Calculated properties

Formula	Symmetry	System	Method	Remark	Result
bulk cubic perovskite SrIrO3	-	stress-free	r2SCAN+rVV10	not checked against measurements	lattice constant a 3.960 Å
monoclinic gallium sesquioxide	-	carbon at the oxygen position, three-coordinate oxygen site adjoining two Ga-centered tetrahedra, defect charge +4, carbon displaced on relaxation, akin to a vacancy-interstitial complex, scattering by free carriers excluded, 1 × 10^20 defects per cm³	HSE06 (partly with r2SCAN force constants) + T-matrix and Boltzmann transport	the same calculation in r2SCAN missed its lab check on dopants that give free carriers; rough, as an atom is too loosely held to be harmonic	average phonon-defect relaxation rate 1/τ at 1.5 THz, mass mismatch only 0.0011 ns⁻¹; average phonon-defect relaxation rate 1/τ at 2 THz, mass mismatch only 0.0041 ns⁻¹; average phonon-defect relaxation rate 1/τ at 3 THz, mass mismatch only 0.016 ns⁻¹; average phonon-defect relaxation rate 1/τ at 4 THz, mass mismatch only 0.060 ns⁻¹; average phonon-defect relaxation rate 1/τ at 6 THz, mass mismatch only 0.91 ns⁻¹
non-crystalline Si3N4 with 4.3 surface NH2 and 4.3 surface NH per square nanometer	-	bis(cyclopentadienyl)ruthenium adsorbed on a full inhibitor layer of acetylacetone (enol) (bound by Hacac + NH2* → C5H7O2* + NH3; 3.4 per nm²), 1.16 nm² supercell	transition-state theory on optB88-vdW//r2SCAN+rVV10	not checked against measurements; one patch of a glass that a learned potential made; the slab has a lower form; with estimated vibrations	activation energy for molecular desorption from the Arrhenius equation at 250 °C 0.66 eV; log10(k_des/s⁻¹) for molecular desorption at 150 °C 8.4; log10(k_des/s⁻¹) for molecular desorption at 250 °C 9.9; log10(k_des/s⁻¹) for molecular desorption at 350 °C 10.9
polar orthorhombic hafnium(IV) oxide	Pca2_1	hafnium–oxygen divacancy, charge -1, spin 1/2, on the O site with 3 Hf at a mean 2.10 Å, about C1 symmetry, nucleus: Hf with 7 O at 2.06 to 2.25 Å, 3.79 Å from the atom with the most spin	DD-PBE0 on HSE06 geometries	this charge is never the stable one; the electron may be partly the host's own	N↑ − N↓ in the atom's Voronoi cell 0.003 electrons
the gas-phase dissociation MoF⁺ → Mo + F⁺	-	-	ωB97M-V//ωB97X-D3(BJ)	not checked against measurements	dissociation energy (T = 0 K) 14.43 eV
amorphous mixed oxide of indium, gallium and zinc in the atomic proportions 4:1:1	-	O atom (neighbours In at 2.05 Å (which has 6 O), In at 2.11 Å (6 O), In at 2.15 Å (6 O)), melt-quench model no. 4, without defects, 1 eV smearing, energy calibration from the experimental ZnO peak position	LAK with a full core hole on r2SCAN geometries	not checked against measurements; a learned potential made the glass	maximum cross-section σ_max of the 1st of 4 O K-edge absorption peaks 0.75 Mb; O K-edge absorption cross section at the 2nd of 4 peaks 0.74 Mb; σ_peak (O K-edge XAS, peak 3 of 4) 0.70 Mb; σ_peak (O K-edge, peak 4 of 4) 0.39 Mb
Ru(0001) (clean surface)	-	surface Ru atom (bonded to H and 9 Ru, and to S of the adsorbate; 0.1 Å above the adsorbate-free surface's top heavy atom) beside reacted MeSH (split into CH3S (on Ru) and H (on Ru)), surface concentration Γ = 0.99 nm⁻²	PBEsol ΔSCF on r2SCAN+rVV10 geometries	its lab check passed, but had no case like this; other products may be lower	Fermi-referenced Ru 3d5/2 XPS binding energy calibrated to a single measured peak 279.78 eV; E_B(Ru 3d5/2) − E_B(substrate Ru 3d5/2) -0.21 eV
gaseous PO⁻	-	triplet, anion of: phosphorus monoxide	r2SCAN-D4//ωB97X-D3(BJ)	the singlet is spin-contaminated, so the true gap is probably about twice this	ΔE(triplet → singlet) excluding zero-point energy 0.25 eV
bare Ge(111), with adatoms and rest atoms (2×2)	-	recoil ejection of Ge from the surface, kick along the outward normal to the Ge atom, which has 3 Ge-Ge bonds to the surface and lies 0.73 Å below the highest atom, 1.66 nm² cell at 0 K, one trajectory after a recoil of 6.187 eV	r2SCAN molecular dynamics	-	rise in potential energy 14.36 fs into the simulation 0.90 eV; rise in potential energy 27.13 fs into the simulation 2.27 eV; rise in potential energy 46.28 fs into the simulation 3.70 eV; rise in potential energy 72.24 fs into the simulation 4.62 eV; rise in potential energy 106.53 fs into the simulation 5.11 eV; rise in potential energy 142.53 fs into the simulation 5.38 eV
wurtzite cadmium monosulfide	P6_3mc	phosphorus at the sulfur position	DFT-HSE06	-	P–S nearest-neighbour bond length for charge +3 2.17 Å; P displacement from the ideal lattice site, charge state +3 2.22 Å; P–S nearest-neighbour bond length for charge +1 2.20 Å; P displacement from the ideal lattice site, charge state +1 0.92 Å; P–Cd nearest-neighbour bond length for charge 0 2.50 Å; P displacement from the ideal lattice site, charge state 0 0.07 Å
CO(ads) on bare α-phase MoO3(010)	-	0.77 intact molecules per nm²	RPBE-D3//r2SCAN+rVV10	electrons probably enter the slab's conduction band, so it's sensitive to the cell and method; at best metastable, as a reacted form is lower in r2SCAN+rVV10; a bond of the surface opens	ΔE_ads (negative means binding) -0.09 eV
gas-phase dissociative electron attachment e⁻ + Ge(iPr)Cl3 → GeCl3 + iPr⁻	-	-	B2GP-PLYP-D3(BJ)//ωB97X-D3(BJ)	not checked against measurements	thermochemical reaction threshold ΔE(0 K) 3.54 eV